Compound	Space group	System	Method	Remark	Energy of formation [eV/atom]
ZrMoN2	Pnma	-	r2SCAN+SOC	doubtful: it includes the strain energy of another functional's geometry	-1.29
VIr3In2	P4/mmm	-	DFT (r2SCAN)	doubtful: it includes the strain energy of another functional's geometry	-0.29
Zr3PbSrO8	Cm	-	MACE-MPA-0 (machine-learned potential)	-	-3.09
SnNiRhLaAs	P4/nmm	-	vdW-DF-cx	doubtful: it includes the strain energy of another functional's geometry	-0.77
Ag2WSe4	I-42m	sheet, 1 layer	optB86b-vdW	doubtful: it includes the strain energy of another functional's geometry	-0.03
AgSr2	Pnma	-	DFT (PBEsol)	-	-0.18
ScLuO3	Pnma	-	hybrid DFT (HSE06)	-	-3.68
InCu2LaGe	P4/nmm	-	DFT (r2SCAN)	-	-0.54
NiCo2Ru	P4/mmm	-	r2SCAN+rVV10	doubtful: it includes the strain energy of another functional's geometry	0.10
VW4Si10	Fmmm	-	rev-vdW-DF2	doubtful: it includes the strain energy of another functional's geometry	-0.25
Co6Pt2Ni	C2/m	-	DFT (r2SCAN)	doubtful: it includes the strain energy of another functional's geometry	-0.07
Zn5S2Te3	I-4m2	-	PET-OMat-S (machine-learned potential)	-	-0.57
Al4AsSb3	P3m1	-	DFT (r2SCAN)	-	-0.32
ZnCd4S3Se2	Cm	-	vdW-DF3-opt1	doubtful: it includes the strain energy of another functional's geometry	-0.66
Sn3SiGe4C8	Fmm2	-	DFT-LDA	doubtful: it includes the strain energy of another functional's geometry	0.52
Mo4W3HfN8	Pm	-	DFT (r2SCAN)	-	-0.55
Au3Lu	Pmmn	-	r2SCAN+rVV10	-	-0.75
SnAu2Pd3As2	Cm	-	hybrid DFT (HSE06)	-	-0.28
Hg3Cd3SeTe5	P3m1	-	DFT (PBEsol)	-	-0.26
Pt2Nb2SeS3Te4	-	freestanding sheet	PET-MAD-S 1.6 (machine-learned potential)	-	-0.56
In7Ir2Ca	I4/mmm	-	MS0	doubtful: it includes the strain energy of another functional's geometry	-0.28
SbAs3P12	R3m	-	r2SCAN+D3(BJ)	doubtful: it includes the strain energy of another functional's geometry	0.13
Hf2ZrS	Cmcm	-	hybrid DFT (HSE06)	-	-0.82
CuAgBa2	P21/m	-	hybrid DFT (HSE06)	doubtful: it includes the strain energy of another functional's geometry	-0.12